Simulation summary

Compound; Symmetry; Case; Method; Remark; Magnetic moment [μB/atom]; experimental value
manganese bromide MnBr2; -; two-dimensional structure, both in-plane lattice constants changed by +1.5%; PBE; -; 1.67; -
zinc manganese sulfide ZnMnS2; P3m1, no. 156; -; PBE; -; 1.25; -
iron nickel oxide FeNiO2; C2/m, no. 12; under uniaxial strain of +1% in the [010] direction; SCAN; -; 0.00; -
VSnN2F2; Pm, no. 6; -; PBEsol; -; 0.17; -
vanadium iron carbide VFeC; P3m1, no. 156; -; PBEsol; doubtful; 0.35; -
TiPO3; -; two-dimensional structure; WC; -; 0.19; -
Ce-Al compound CeAl4; I4/mmm, no. 139; -; r2SCAN+rVV10; -; 0.18; -
iron nickel germanide FeNi2Ge; P4/mmm, no. 123; ε_biax = -1% in the (001) plane; PBE; not the ground state; 0.61; -
MoNi15Al4; P4/mmm; -; PBE; -; 0.07; -
chromium manganese telluride CrMnTe2; Pnnm, no. 58; ε_biax = +1.5% in the (001) plane; LDA; -; 0.00; -
bunsenite (NiO); -; ε_biax = -1.5% in the (001) plane; LDA (VWN); not the ground state; 0.00; -
CaCu5-type Co5La; P6/mmm, no. 191; (0001) plane strained biaxially by +2%, remaining dimensions unchanged; vdW-DF2; -; 1.16; unstrained Co5La (CaCu5 type, P6/mmm): saturation moment per atom = 1.18 μB
Co-Ag compound CoAg; Cmmm, no. 65; -; PBEsol; -; 0.89; -
Heusler FeCo2Si; -; -; LAK; -; 1.50; saturation moment per atom = 1.5 μB (L2_1, 5 K, bulk, prepared at 1000 C)
lead iron tantalum oxide Pb2FeTaO6; P4/mmm, no. 123; shear strain of +5.4% between the [110] and [001] directions; AM05; not the ground state; 0.39; -
Mn-Fe-Ni compound MnFeNi2; Cmmm, no. 65; (100) plane strained biaxially by +2.4%, remaining dimensions unchanged; PBEsol; -; 0.00; -
Mg3Cr4O6F6; I-43m; -; r²SCAN; -; 0.63; -
cadmium manganese selenide CdMnSe2; R-3m, no. 166; (0001) plane strained biaxially by +2.4%, remaining dimensions unchanged; PBEsol; -; 0.00; -
BaSrRu2O6; P4/mmm; -; PBE; -; 0.38; -
Ca-Co-Ag compound Ca2CoAg; P4/mmm, no. 123; -; PBE; doubtful: the run may have ended in a false, metastable or unconverged electronic or spin state; 0.00; -
BiMn2SbO6; R3; +0.75% biaxial strain in the (0001) plane; PBE+U; -; 0.80; -
aluminum iron oxide AlFeO3; R3c, no. 161; -; LDA; not the ground state; 0.98; AlFeO3 (orthorhombic, Pna21): saturation moment per atom = 0.08 μB (powder, approximate, spontaneous magnetization per Fe)
manganese vanadium oxide MnVO4; Pmn21, no. 31; shear strain of +6.75% between the [100] and [001] directions; PBE; -; 0.67; -
Fe-Co compound FeCo2; P-6m2, no. 187; -; PBEsol; -; 1.46; -